First-principles data

We ran WC on ReB2-type RuB2 (remark: doubtful: it includes the strain energy of another functional's geometry) and found that its formation energy from the elements is -0.33 eV atom⁻¹. We ran HISS+SOC on the (001) surface of Ba2Sr3Ca4 (#12) (8.6 Å slab) (remark: doubtful: it includes the strain energy of another functional's geometry) and found that its surface formation energy is 0.38 J/m². We ran PBEsol on a Ru-for-vanadium substitution (Ru_{V}) in Cr3Si-type V3Pt (sublattice concentration 1/24) and found that its substitution energy E_sub is 0.20 eV. When a neutral Mg vacancy (VMg) in Ba3Mg2Al7 (#12) (36 atoms/cell) is calculated with r2SCAN, the DOS near EF (about ±0.4 eV) is 0.438 states/eV per atom. When a neutral La vacancy (VLa) in LaCuCdAs2 (#156) (45 atoms/cell) is calculated with PBEsol, the theoretical widest DOS gap near the Fermi level EF is 0.246 eV and the theoretical gap between the highest occupied and lowest unoccupied levels is 0.000 eV. We ran PBEsol on a Ta-for-Zr substitution (TaZr) in MgZrPd (#157) (sublattice concentration 1/9) and found that its DOS near EF (about ±0.4 eV) is 0.855 states/eV per atom. When Mg2Cd6TeSSe6 (#1) is calculated with HSE06, the V/N is 28.6 Å^3/atom. We ran PET-OMat-S (machine-learned potential) on the (110) surface of Cs3BP2 (#15) (19.8 Å slab) and found that its surface formation energy is 0.14 J/m². When a neutral N vacancy (VN) (next to 3 Al and 1 In) in In2Al3N5 (#5) (30 atoms/cell) is calculated with HSE06, the theoretical widest DOS gap near the Fermi level EF is 2.852 eV and the theoretical gap between the highest occupied and lowest unoccupied levels is 0.000 eV. When a (001) film of Cr2ZrS4 (about 11 Å thick (on the ordered crystal's own axes), with O for the outermost S) is calculated with HSE06, the total magnetic moment per atom is 1.05 μB per atom. We ran HISS on the (11-20) surface of Zr3NbC2N2 (#187) (4.8 Å slab) (remark: doubtful: it includes the strain energy of another functional's geometry) and found that its surface formation energy is 3.17 J/m². When a neutral Sb vacancy (VSb) (8-fold site) in LaCoSb2 (#129) (relative to the pure elements, supercell of 32 atoms) is calculated with r2SCAN, the E_form is 1.13 eV. When the (11-20) surface of Pt2Cu3Al2 (#160) (6.9 Å slab) is calculated with HSE06 (remark: doubtful: it includes the strain energy of another functional's geometry), the surface formation energy is 1.46 J/m². We ran PBEsol on a P-for-Se substitution (PSe) (site 2 of 9) in a sheet of HfSn4SSe9 (sublattice concentration 1/18) and found that its theoretical gap between the highest occupied and lowest unoccupied levels is 0.000 eV. We ran HISS on MgCoF4 (Cmmm) (under +1% of biaxial strain in the (001) plane ({001} on the underlying tetragonal axes)) (remark: doubtful) and found that its theoretical widest DOS gap near the Fermi level EF is 6.606 eV. We ran r2SCAN+rVV10 on a Ca-for-Mg substitution (CaMg) in MgLa2MnO6 (#148) (sublattice concentration 1/4) and found that its substitution energy E_sub is 0.63 eV. When the (010) surface of BaHOBr (#62) (10.8 Å slab) is calculated with PBEsol, the electron affinity is 1.50 eV. When the (100) surface of MgMnSi (#129) (5.7 Å slab) is calculated with r2SCAN, the total magnetic moment per atom is 1.20 μB per atom. When TaNi2AlGe2 (I4mm) is calculated with HSEsol, the V/N is 13.2 Å^3/atom. We ran HSE06 on VWPd (P4/nmm) (remark: doubtful: the cell and its end members may not have kept one structure) and found that its alloy formation enthalpy from the P4/nmm parent compounds V2Pd and W2Pd is 41.27 meV/atom. We ran HSE06 on a Sn-for-Zr substitution (Sn_{Zr}) in Zr2Ti2VN5 (#166) (sublattice concentration 1/8) (remark: doubtful: the cell isn't fully relaxed) and found that its substitution energy E_sub is 6.30 eV. When a Pb-for-Al substitution (PbAl) (next to 2 N) in Ga3Al2N2As3 (#8) (sublattice concentration 1/8) is calculated with HSE06, the theoretical widest DOS gap near the Fermi level EF is 0.414 eV and the theoretical gap between the highest occupied and lowest unoccupied levels is 0.000 eV. We ran PBEsol on the (100) surface of SrCuCrAs2 (#119) (6.0 Å slab) and found that its surface formation energy is 1.12 J/m². We ran PBEsol on a two-dimensional (2D) nanosheet of In2SeS and found that its theoretical widest DOS gap near the Fermi level EF is 1.747 eV and its theoretical gap between the highest occupied and lowest unoccupied levels is 1.747 eV.